Calculated properties

## N_O defect near the Al2O3-on-Al0.25Ga0.75N(0001) interface, 1.0 Å from interface 1 into the amorphous Al2O3 layer, Ga-polar Al0.25Ga0.75N(0001) in contact with a-Al2O3, site with 2 Al, 1 Ga nearest neighbours
TASK results
remark: one site in one model; a nearby site is lower; a lower state of another sort isn't counted; includes a wider rearrangement of the stack; not converged with the cell's size; the same calculation in HSE06 missed its lab check
effective electron correlation energy, U_eff, of the defect in charge state +3: 0.93 eV
effective electron correlation energy, U_eff, of the defect in charge state +2: 0.50 eV